Computed values

[a mean-field microkinetic model on r2SCAN+rVV10//rev-vdW-DF2 (worse than guessing on published processes)] thermal atomic layer deposition of molybdenum on Mo(110) from alternating pulses of MoO2(acac)2 and O2, doses: 10 Pa for 2 s then 100 Pa for 10 s, with 5 s purges, acac: acetylacetonate (remark: this model missed its lab check; the model has no sink for the precursor's carbon, so any that stays limits growth; saturation is unsure, as dense layers rebuild the surface; no growth of Mo, with solid MoO2 favoured; that may be false, as this functional puts deposition too far uphill): net Mo atom uptake per ALD cycle at 300 °C = 0.00 atoms/nm²
[a mean-field microkinetic model on r2SCAN+rVV10//rev-vdW-DF2 (worse than guessing on published processes)] thermal atomic layer deposition of Mo2N from MoO2Cl2 followed by NH3 and then H2 on the Mo/N-terminated (001) surface of β-Mo2N, doses: 10 Pa for 2 s then 100 Pa for 10 s then 100 Pa for 10 s, with 5 s purges (remark: this model missed its lab check; the model lacks some of a nitride's states, so a lack of growth may be false; saturation is unsure, as dense layers rebuild the surface; self-limited growth, off the film's composition; the amount may depend on the film's assumed reach; the cycles swing, perhaps falsely, and their mean is taken): net Mo atom uptake per ALD cycle at 400 °C = 0.73 atoms/nm², net N atom uptake per ALD cycle at 400 °C = 1.1 atoms/nm²
[a mean-field microkinetic model on RPBE//rev-vdW-DF2 (worse than guessing on published processes)] thermal ALD of MoSi2 on Si-terminated hexagonal MoSi2(10-11) from Mo(N(CH3)2)4, then SiH4, doses: 10 Pa for 2 s then 100 Pa for 10 s, with 5 s purges (remark: this model missed its lab check; growth from the precursor alone may be false; the model has no sink for the precursor's carbon, so any that stays limits growth; saturation is unsure, as dense layers rebuild the surface; no growth of MoSi2; that may be false, as this functional puts deposition too far uphill): net Mo atom uptake per ALD cycle at 400 °C = 0.00 atoms/nm², net Si atom uptake per ALD cycle at 400 °C = 0.00 atoms/nm²